Relaxed structures from a DFT study of F on O's site next to Mg on Ti's site in TiO2 (P42/mnm)

They can include metastable forms, forms that only their symmetry keeps from distorting, and reference structures, such as a clean host or a free molecule. Many lattices were held, and may come from another functional. Learned potentials proposed many of the starting structures, and made any amorphous part.

A supercell with the defect (1 F, 1 Mg, 95 O and 47 Ti atoms, charge -1), relaxed in r2SCAN:
144
Lattice="0 9.1924 8.8595 9.1924 0 -8.8595 0 9.1924 -8.8595" pbc="T T T"
O 7.764 7.753 -14.77
Mg 9.183 9.2 -14.766
O 8.299 5.491 -13.286
O 5.494 8.296 -13.285
Ti 6.961 11.447 -13.28
O 8.265 10.12 -13.208
Ti 9.176 9.202 -11.856
O 7.785 7.788 -11.803
Ti 4.612 9.189 -11.811
O 5.978 10.6 -11.797
O 7.785 12.408 -11.794
Ti 6.892 6.883 -10.363
O 8.297 5.496 -10.34
O 5.49 8.289 -10.331
O 3.694 10.085 -10.333
O 8.288 10.095 -10.32
Ti 6.852 11.524 -10.337
O 5.49 12.893 -10.331
O 8.3 14.692 -10.333
O 7.782 3.213 -8.878
Ti 9.177 4.582 -8.86
O 5.993 5.987 -8.856
O 7.79 7.788 -8.855
Ti 4.584 9.19 -8.859
Ti 9.185 9.198 -8.915
O 1.404 10.572 -8.862
O 5.991 10.589 -8.853
O 7.792 12.391 -8.851
Ti 9.178 13.785 -8.859
O 7.815 16.983 -8.861
O 3.187 7.795 -8.847
O 8.278 0.914 -7.474
Ti 6.957 2.246 -7.378
O 5.502 3.689 -7.391
O 3.71 5.479 -7.379
O 8.294 5.493 -7.381
Ti 2.407 6.775 -7.371
Ti 6.887 6.895 -7.4
F 0.919 8.271 -7.425
O 5.49 8.287 -7.381
O 3.704 10.093 -7.386
O 8.29 10.092 -7.384
Ti 2.27 11.472 -7.364
Ti 6.899 11.47 -7.385
O 5.498 12.884 -7.389
O 8.291 14.68 -7.386
Ti 6.917 16.118 -7.366
O 6.008 1.391 -5.906
O 3.204 3.19 -5.907
O 7.804 3.187 -5.907
Ti 4.665 4.525 -5.866
O 1.388 6.01 -5.92
O 6.001 5.988 -5.907
O 3.179 7.802 -5.921
O 7.794 7.792 -5.908
Ti 4.596 9.198 -5.906
O 1.438 10.62 -5.912
O 5.99 10.59 -5.908
O 3.207 12.399 -5.907
O 7.792 12.392 -5.909
Ti 4.624 13.757 -5.916
Ti 9.18 13.782 -5.907
O 5.985 15.177 -5.908
Ti 2.281 11.469 -4.464
Ti 6.91 16.095 -4.466
O 3.7 0.898 -4.432
O 5.499 3.695 -4.411
O 3.707 5.484 -4.442
O 8.296 5.494 -4.432
Ti 6.9 6.898 -4.436
Ti 2.229 6.961 -4.432
O 0.922 8.268 -4.351
O 5.492 8.29 -4.436
O 3.698 10.084 -4.426
O 8.292 10.092 -4.444
Ti 6.889 11.499 -4.42
O 0.897 12.891 -4.425
O 5.492 12.892 -4.425
O 3.692 14.694 -4.437
Ti 2.318 16.093 -4.421
O 3.196 3.195 -2.951
Ti 0.022 4.603 -2.953
Ti 4.551 4.648 -2.978
O 5.998 5.997 -2.95
O 7.794 7.797 -2.961
Ti 4.581 9.165 -2.952
O 5.99 10.595 -2.958
O 7.788 12.392 -2.957
Ti 0.011 13.783 -2.952
Ti 4.54 13.84 -2.957
O 1.398 15.191 -2.953
O 1.41 5.975 -2.943
O 3.215 7.78 -2.943
O 1.402 10.598 -2.944
O 3.201 12.397 -2.945
O 5.986 15.181 -2.946
O 3.194 16.988 -2.95
Ti 2.324 2.314 -1.468
O 0.894 3.688 -1.474
O 3.692 5.5 -1.473
Ti 2.283 6.899 -1.457
Ti 6.893 6.885 -1.473
O 0.903 8.287 -1.464
O 5.504 8.299 -1.474
O 3.694 10.086 -1.481
O 8.279 10.106 -1.505
Ti 2.306 11.492 -1.502
Ti 6.84 11.531 -1.492
O 0.901 12.893 -1.472
O 5.487 12.896 -1.486
O 3.69 14.692 -1.465
Ti 2.247 16.123 -1.459
O 0.889 17.495 -1.494
Ti 9.105 9.29 -0.085
O 3.196 3.201 -0.01
Ti 4.603 4.607 -0.006
O 1.402 5.992 0.005
O 5.992 5.997 -0.012
O 3.201 7.79 0.004
Ti 4.606 9.204 0
O 1.402 10.593 0.004
O 5.978 10.602 -0.018
O 3.203 12.39 0.004
Ti 4.624 13.758 -0.004
O 1.395 15.194 0.012
O 0.893 3.696 1.47
O 3.7 5.493 1.477
Ti 2.315 6.885 1.48
O 0.904 8.289 1.477
O 5.497 8.3 1.47
O 3.699 10.09 1.479
Ti 2.295 11.495 1.462
O 0.903 12.893 1.478
Ti 0.007 9.182 2.898
Ti 0.007 4.615 2.952
O 1.403 5.991 2.957
O 3.204 7.792 2.957
Ti 4.601 9.207 2.953
O 1.399 10.589 2.952
O 0.903 8.29 4.416
Ti 2.295 11.482 4.424
O 0.901 12.89 4.423
Ti 0.015 9.189 5.836
O 1.396 10.59 5.899
